DFT results

We ran LC-ωPBE-D3(BJ)/SMD//B3LYP-D4 with no outer waters on the aqueous conversion of [Bi(C4H5O6)(H2O)7]²⁺ (square antiprismatic, singlet, ligand bound by 1 carboxyl O, protonated at alcohol O ×2 and carboxyl O) to [Bi(C4H5O6)(H2O)6]²⁺ (pentagonal bipyramidal, singlet, ligand bound by 1 carboxyl O, protonated at alcohol O ×2 and carboxyl O) (balanced by liquid water; ligand, in any protonation state: L-tartrate) (remark: not checked against measurements) and found that its ΔG° at 25 °C is 16.1 kJ/mol.
We ran optB86b-vdW on r2SCAN geometries on vacancy-mediated migration of aluminum in RuSi (Pm3̄m) (on Ru's site, paired with a vacancy of Ru) (remark: not checked against measurements; an upper bound; activation energies built on it missed their lab check) and found that its migration energy for three-dimensional diffusion is 3.60 eV and its highest saddle-point energy for solute jumps, relative to the most stable solute–vacancy pair is 1.19 eV.